DFT results

[r2SCAN+rVV10] orthorhombic Pca2_1 HfO2:Ca (3.12% of cation sites) with compensating vacancies on 1.56% and additional uncompensated vacancies on 1.56% of the O sites, stress-free, one Hf31CaO62 SQS, homogeneous ferroelectric reversal along the tetragonal-mediated path: mean anion displacement between the two polarization states, relative to the cations = 0.545 Å, effective charge per anion over the polarisation reversal path = -1.94 e
[r2SCAN+rVV10] polar Pca2₁ phase of HfO2 with 6.25 cat.% Ta and N on 3.12% of anion sites, stress-free, one Hf30Ta2O62N2 SQS, homogeneous ferroelectric reversal along the tetragonal-mediated path (remark: the tetragonal structure is distorted): mean anion displacement between the two polarization states, relative to the cations = 0.568 Å, effective charge per anion over the polarisation reversal path = -1.95 e
[r2SCAN+rVV10] Ga- and Ta-codoped o-Hf0.5Zr0.5O2 (Pca2₁), Ga at 6.25% and Ta at 6.25% of the cation sublattice, stress-free, one Hf14Zr14Ga2Ta2O64 SQS, homogeneous ferroelectric reversal along the tetragonal-mediated path: mean anion displacement between the two polarization states, relative to the cations = 0.526 Å, effective charge per anion over the polarisation reversal path = -1.96 e
[r2SCAN+rVV10] Hf0.5Zr0.5O2:Ti (Pca2₁, Ti on 6.25% of cation sites), biaxially strained (+2%) (001) film, single Hf15Zr15Ti2O64 SQS, coherent polarization reversal, O-crossing path through Pbcm (cation planes traversed): mean anion displacement between the two polarization states, relative to the cations = 0.765 Å, effective charge per anion over the polarisation reversal path = -2.08 e